amorphous InGaZnO_x (In/Ga/Zn molar ratio 5/1/3), O atom (of a hydroxyl; neighbours In at 2.25 Å (which has 3 O), In at 2.27 Å (6 O), In at 2.34 Å (6 O); H at 0.986 Å; 0.99 Å from the defect) at interstitial H (charge -1; as a hydroxyl; nearest metals In at 2.3 Å, Zn at 2.5 Å, In at 2.5 Å, In at 2.7 Å and Zn at 3.0 Å) by LAK on r2SCAN geometries (remark: such values missed their lab check; a learned potential made the glass; metals trap two of the electrons, and in HSE06 such forms are almost never as stable as charge +1; includes a lasting rearrangement of the glass) → ¹⁷O quadrupolar coupling constant C_Q -4.47 MHz, electric field gradient asymmetry parameter 0.10
H solutes at the symmetric Σ11 (332)[1-10] tilt boundary in fcc Cu, segregant areal density 0.83 nm^-2 by RPBE (remark: the same calculation in r2SCAN missed its lab check) → lowest segregation energy E_seg,min with respect to the most stable solute site in bulk Cu (negative if bound) -0.13 eV
HfZrO4 (Pc), Ga on Hf's site next to N on O's site, polar orthorhombic phase, Hf and Zr in alternate (001) planes, charge +1, spin 1/2, on the O site with 2 Hf and 1 Zr at a mean 2.11 Å, about C1 symmetry, nucleus: O with 2 Zr at 1.97 to 2.04 Å, 2.79 Å from the atom with the most spin by HSE06 → ¹⁷O principal hyperfine coupling constant (smallest in magnitude) -2.31 MHz, ¹⁷O A-tensor eigenvalue of intermediate magnitude -2.48 MHz, largest-magnitude principal value of the ¹⁷O hyperfine tensor -11.8 MHz, core-polarization contribution to the ¹⁷O isotropic hyperfine coupling constant 2.30 MHz
ordered Mg₀.₅Zn₀.₅O (#26), Rh-for-Zn substitution (Rh_Zn), atomically ordered alloy, each species in equilibrium with its pure elemental phase by HSE06 (remark: a hybrid suits this metal reservoir poorly; not checked against measurements) → formation energy with the Fermi level at midgap 3.31 eV, lowest-formation-energy charge state at midgap 1 e, E_f(q = +2, E_F = E_VBM) 0.46 eV, E_f(q = +1, E_F = E_VBM) 1.38 eV, E_f(q = 0, E_F = E_VBM) 3.43 eV
gaseous Sc(NEtMe)2(OH), name: bis(ethylmethylamido)(hydroxo)scandium by ωB97M-V without VV10//ωB97X-D3(BJ) → μ 0.70 D
bare Mo(110) slab, C atom (bonded to 3 H and C; one of 3 alike) of intact adsorbed tBuNH2, adsorbed at an areal density of 0.89/nm² by PBEsol ΔSCF on r2SCAN+rVV10 geometries (remark: its lab check passed, but had no case like this) → C 1s core-level binding energy relative to E_F (calibrated against one experimental peak) 284.84 eV
Zn-doped 3C-SiC (F-43m) with 6.25% of the C sites substituted (3.0×10²¹ cm⁻³), periodic neutral impurities, r2SCAN lattice of the undoped host, spin-orbit coupling neglected by r²SCAN (remark: not checked against measurements; the valence band edge is ill-defined) → energy shift on doping of the lowest component of the split valence band maximum in the majority-spin channel -0.533 eV, weight of the valence band maximum (VBM) state in its lowest split level, majority spin 64 %, ΔE_VBM (doped − undoped, 2nd-lowest sublevel, maj. spin) 1.621 eV, majority-spin spectral weight of the second-lowest VBM sublevel 29 %
monoclinic HfO2 (P21/c), W on Hf's site next to interstitial H, net spin 1 μB at charge +2 and 2 μB at charge +1, in a metastable form at charge +1 by HSE06 (remark: the pair isn't bound at some charges; such values missed their lab check) → Franck–Condon shift d_FC in charge state +2, from the geometry of charge state +1 0.97 eV, mean number of phonons emitted (Huang–Rhys factor) on relaxing in charge state +2 from the charge +1 geometry 18, energy of the effective phonon mode at charge +2, 1D configuration coordinate for the +2/+1 transition 46 meV, Franck–Condon shift d_FC in charge state +1, from the geometry of charge state +2 0.99 eV, mean number of phonons emitted (Huang–Rhys factor) on relaxing in charge state +1 from the charge +2 geometry 19, energy of the effective phonon mode at charge +1, 1D configuration coordinate for the +2/+1 transition 45 meV
bare monoclinic ZrO2(-111), surface Zr atom (bonded to 6 O and H; 1.1 Å below the adsorbate-free surface's top heavy atom) beside intact adsorbed SiH3(NiPr2), coverage 0.75 per nm² by r2SCAN ΔSCF on r2SCAN+rVV10 geometries (remark: its lab check passed, but had no case like this; its calibration, in a metal, may not carry over; less sure for a transition metal in a compound) → Zr 3d5/2 core ionization energy (relative to the vacuum level of the surface with no adsorbate, calibrated using one experimental peak) 186.75 eV
bare Ag(111), ordered monolayer of the phosphonic acid C12H27O3P (R-PO(OH)2 → RPO3* + H2, R = dodecyl), 3.47 molecules per nm², 1 per cell by r2SCAN+rVV10 on rev-vdW-DF2 geometries (remark: this kind of calculation missed its lab check; such changes were mostly too negative) → ΔWF upon coating 0.26 eV
H₂ adsorbed on CH₃-terminated Si(111), with one CH₃ on each top Si atom, molecular adsorption, coverage 0.87 nm⁻² by r2SCAN+rVV10 (remark: not checked against measurements) → E_ad (negative values indicate attraction to the surface) -0.03 eV
amorphous AlN network, one Ar atom, at one cell's bottleneck, in a ring of 6 Al and 6 N atoms, centred 1.68 Å from the nearest atom of the undisturbed glass, closest contact Ar to N 2.36 Å by r2SCAN+rVV10 (remark: not checked against measurements; a learned potential made the glass; bonds of the glass change; a lower path may be missing) → permeation energy barrier ΔE_perm (top of the easiest pathway through the glass, with the free gas as zero) 7.47 eV, diffusion activation energy E_D (maximum along the most favourable pathway through the glass, measured from the most stable site) 4.12 eV, ΔE_ZPE for the barrier to permeation 0.04 eV
H interstitial adjacent to the In-terminated InAs(001)/Al₂O₃ interface, 7.1 Å into the InAs from interface 1, the upper cation-terminated (001) face of InAs against Al2O3, bonded to 1 As at charge +1, bonded to 1 In at charge -1, Fermi level at the VBM of InAs, against H2 molecules by r²SCAN (remark: one site in one model; not checked against measurements) → formation energy of the defect with charge q = +1 0.65 eV, formation energy of the defect with charge q = 0 1.74 eV
tantalum(IV) carbide (TaC) (#225), Bi diffusing by the vacancy mechanism, on the C sublattice, in a pair with one C vacancy by PBEsol on r2SCAN geometries (remark: not checked against measurements; may not be converged with the cell's size) → binding energy of the solute–vacancy pair (positive values mean binding) 0.47 eV
hexagonal lanthanum sesquioxide, Cr-for-La substitution (Cr_La), spin-polarized, total moment 0 μB at charge state +3 and 1 μB at charge state +2 by r²SCAN (remark: such energies were too low in their lab check) → vertical transition energy for radiative electron capture, initial charge state +3 2.47 eV
the aqueous cleavage of the Si-O bond of Si(OH)3-OB(OH)3⁻ (a cluster model of borosilicate glass) by HF with H3PO4, 3 further explicit waters, etchant at 1 mol/L, its parts already together, associative path by r2SCAN-D4/SMD//B3LYP-D4 (remark: this method missed its lab check) → Gibbs energy change ΔG for forming the prereaction complex from the separated reactants at 25 °C -40.7 kJ mol⁻¹, relative Gibbs energy of TS1 (Si-F formation, 25 °C, separated reactants taken as zero) 15.6 kJ mol⁻¹, Gibbs free energy of the first intermediate (adduct) relative to the separated reactants at 25 °C -2.5 kJ mol⁻¹, Gibbs energy ΔG of the 2nd intermediate (addition complex) relative to the infinitely separated reactants at 25 °C -15.2 kJ mol⁻¹, G_rel of the 3rd TS (Si-O bond-breaking step, T = 25 °C, zero at isolated reactants) -8.1 kJ mol⁻¹, relative Gibbs energy of the post-reaction complex (25 °C, separated reactants as zero) -38.2 kJ mol⁻¹
beryllium monoxide (BeO) (#186), B4 structure, tensile axis ∥ [2-1-10], uniaxial stress state by r²SCAN (remark: past the first instability in r2SCAN) → deformation energy ΔE at 22.5% strain in tension 267.0 meV per atom, deformation energy ΔE at 25% strain in tension 310.8 meV per atom, deformation energy ΔE at 27.5% strain in tension 354.3 meV per atom, deformation energy ΔE at 30% strain in tension 396.9 meV per atom, deformation energy ΔE at 32.5% strain in tension 438.0 meV per atom
amorphous In-Ga mixed oxide with a molar In-to-Ga ratio of 1:5, O atom (bonded to 1 In and 2 Ga at 1.83 to 2.20 Å), pristine, quenched model 7 by r2SCAN with semicore states (remark: such values missed their lab check; a learned potential made the glass) → ¹⁷O quadrupolar coupling constant C_Q 4.68 MHz
intermediate of the gas-phase ligand exchange Pt(acac)2 + SiCl4 → Pt(acac)Cl + SiCl3OC(CH3)(CHC(CH3)(O)), singlet, with both the old and the new bonds; acac: acetylacetonate by ωB97M-V//ωB97X-D3(BJ) (remark: not checked against measurements) → enthalpy change from the free reactants at 298 K 30.0 kJ mol⁻¹
amorphous SiOₓ with x = 1.5 (modelled as Si44O66), reaction Si-Si + H2 → Si-H + H-Si of one molecule with one Si-Si bond, at one 2.41 Å bond picked as typical, with the attacked Si bonded to 4 Si, and the leaving Si to 2 O and 2 Si at angles of 102°, 110° and 118° to the bond by PBE0-D3(BJ) on r2SCAN+rVV10 geometries (remark: the glass is a bond-switching model) → computed E_LUMO − E_HOMO at Γ for the starting cell without the molecule 5.01 eV, computed supercell band gap at Γ with the unreacted molecule nearby 5.00 eV, computed electronic gap of the cell at k = 0 in the transition state (TS) 4.69 eV, computed cell bandgap at the Γ point after the reaction 4.83 eV
isolated Ni adatom on Au(111) under 3% biaxial compressive strain by r2SCAN+rVV10 (remark: the adatom is metastable, as it's lower once it enters or rearranges the surface) → nearest-neighbor Au distance at the lowest-energy site 2.48 Å, vertical distance above the outermost atom of the clean surface, at the minimum-energy site 1.82 Å, QTAIM (Bader) charge at the minimum-energy site 0.44 e, adatom local spin magnetic moment, magnitude, by Hirshfeld analysis at the energetically most favourable site 1.20 μB
SiH₃(NiPr₂) on the rutile TiO₂ (110) surface, bare, molecular adsorption, coverage 0.87 nm⁻² by r2SCAN+rVV10 (remark: at best metastable, as a reacted form is lower in r2SCAN+rVV10) → Bader charge on the adsorbate (net, positive for electron loss) 0.11 e, adsorption-induced change in vacuum level, ΔE_vac -0.85 eV
ditungsten nitride (W₂N) (#141), isolated 1.18 nm thick (001) slab, 18-layer slab, both surfaces W-terminated and cut 0.14 Å above the underlying N layer, T = 300 K, transport along the higher-conductance in-plane <100> direction, atomic-sphere projection by r²SCAN → relative contribution of atomic layer 13 from the top (tungsten) to the ballistic conductance 8.7 %, relative contribution of atomic layer 14 from the top (nitrogen) to the ballistic conductance 1.2 %, relative contribution of atomic layer 15 from the top (tungsten) to the ballistic conductance 4.4 %, relative contribution of atomic layer 16 from the top (tungsten) to the ballistic conductance 9.4 %, relative contribution of atomic layer 17 from the top (nitrogen) to the ballistic conductance 0.7 %, relative contribution of atomic layer 18 from the top (tungsten) to the ballistic conductance 8.7 %
first transition state, in aqueous solution, for Si-O bond cleavage in the low-k SiOCH model cluster Si(OSiH₃)(CH₃)₂-OSiH₃ by H₂F₃⁻, 3 further explicit waters, etchant at 1 mol/L, associative path; at this point: Si-F forms and 2 H transfers by B3LYP-D4/C-PCM → length of the Si–O bond to the leaving group 1.785 Å, magnitude of the imaginary wavenumber 112 cm^-1, d(Si–F) of the forming bond 2.178 Å, ∠(forming bond, bond to LG) 174 °
zinc-blende GaP (F-43m), Ga on P's site, net spin 1 μB at charge -1 and 0 μB at charge -2 by r2SCAN + one-dimensional multiphonon theory with HSE06 coupling (remark: from an extrapolated curve; other routes probably dominate; such values missed their lab check badly, and real capture can be far faster) → direct nonradiative multiphonon hole capture cross section at T = 300 K, initial charge state -2 6.2e-22 cm²
F-43m phase of AlSb with C-for-Al substitution at 6.25% of the Al positions (doping level 1.1×10²¹ cm⁻³), ordered neutral dopants, r2SCAN+rVV10 lattice parameters of the pristine host, spin-orbit coupling neglected by TASK on r2SCAN geometries (remark: not checked against measurements) → computed VBM-referenced mean energy of the in-gap impurity band (IB) for minority spin 1.11 eV, computed E_bottom(in-gap impurity band, minority spin) − E_VBM 0.76 eV, computed top of the spin-down (minority) in-gap impurity band, referenced to the valence band top 1.22 eV, degree of filling of the minority-spin dopant band in the forbidden gap 8 %, degree of localisation on C of the minority-spin impurity band in the gap 17 %, weight of the minority-spin in-gap impurity band on the neighbors of C 52 %
gas-phase reaction MoH2Cp2 + Si(CH3)(OSiH3)3 → MoH2(CH3)Cp + Si(OSiH3)3(cyclo[CHCHCHCHCH]), second reactant: a molecular model of a methyl; surface modeled: a low-k organosilicate by PW6B95-D3(BJ)//ωB97X-D3(BJ) (remark: not checked against measurements) → enthalpy of reaction at 298 K 311.6 kJ mol⁻¹
B/P co-doped amorphous silica (3 B and 2 P per 14 Si, Si₂₈B₆P₄O₇₅ supercell), reaction B-O + CH3OH → B-OCH3 + H-O of one molecule with one B-O bond, single typical bond, r = 1.36 Å, nearest neighbors 3 O for the attacked B and 1 B + 1 Si for the leaving O, θ = 139° at that O, molecule alongside but not yet reacted by r2SCAN+rVV10 (remark: the glass is a bond-switching model; other bonds change too) → distance between the attacked B and the leaving O 1.35 Å, separation between the B under attack and the incoming molecule's O 4.68 Å, distance between the O of the molecule and the transferred H 0.98 Å, r(leaving O···transferred H) 5.37 Å
the gas-phase dissociative electron attachment e⁻ + AsMe2(NHtBu) → AsMe2 + NHtBu⁻ by B2GP-PLYP-D3(BJ)//ωB97X-D3(BJ) (remark: not checked against measurements) → thermodynamic energy threshold E_thr at 0 K 1.99 eV
ScAl (#221), Au diffusing by the vacancy mechanism, on the Al sublattice, in a pair with one Al vacancy by RPBE on r2SCAN geometries (remark: not checked against measurements) → binding energy of the solute–vacancy pair (positive values mean binding) 0.14 eV
4H-carborundum, B-C pair (B_Si–C_Si), charge-state-specific ground-state geometry by HSE06 (remark: the pair may not be bound; its two charges lie on unlike sites or axes; not checked against measurements) → ε(0/-) − E_v 0.86 eV, dε(0/-1)/dP, referenced to the VBM -16 meV/GPa, linear pressure coefficient of E_CBM − ε(0/-1) 19 meV/GPa
stibnite diantimony trisulfide (#62), Pt interstitial (Ptᵢ) by HSE06 (remark: a lower state may be missing; spin-orbit coupling matters here, and is left out; less sure for a partly filled d or f shell; this method missed its lab check) → ε(4+/2+) − E_v 0.68 eV, E_c − ε(4+/2+) 1.16 eV, ε(2+/0) − E_v 0.70 eV, E_c − ε(2+/0) 1.14 eV, ε(0/2-) − E_v 1.16 eV, E_c − ε(0/2-) 0.68 eV